Formula & Space group & Method & Position of the Cr³⁺ ⁴T_2 absorption band [eV] & Cr³⁺ ⁴T1(F) band energy [eV] \\
\hline
In₂Ge₃Te₃O₁₈ & R32 & NEVPT2 & 1.44 & 2.32 \\
Na₃Al₃P₄O₁₆ & P2₁/c & NEVPT2 & 2.09 & 3.12 \\
Ra2ScGaO5 & Cmcm & NEVPT2 & 1.64 & 2.64 \\
Na₃ScB₂O₆ & P2₁/c & NEVPT2 & 1.93 & 2.93 \\
Al₂CaGeO₆ & C2 & NEVPT2 & 1.95 & 2.96 \\
Sc₂TeO₆ & P321 & NEVPT2 & 1.93 & 2.93 \\
AlLaSrO₄ & Cmcm & NEVPT2 & 2.40 & 3.49 \\
Al2W3O12 & Pbcn & NEVPT2 & 2.07 & 3.09 \\
Cs₆LaScAs₄O₁₆ & C2/m & NEVPT2 & 1.45 & 2.32 \\
MoVAlO₇ & P2₁ & NEVPT2 & 2.05 & 3.07 \\
Ra2ScAlO5 & Imma & NEVPT2 & 1.56 & 2.55 \\
GaScSr₂O₅ & Ima2 & NEVPT2 & 1.90 & 2.99 \\